Computed values

At the HSE06 hybrid DFT level, Sn substituting for Ga near the a-HfO2/a-InGa3Zn2O8 interface (1.2 Å from interface 1 on the amorphous InGa3Zn2O8 side) (remark: one site in one model; one charge is only metastable; includes a wider rearrangement of the stack; this method missed its lab check) shows a transition level above valence band of amorphous InGa3Zn2O8 (+1/0) of 4.61 eV.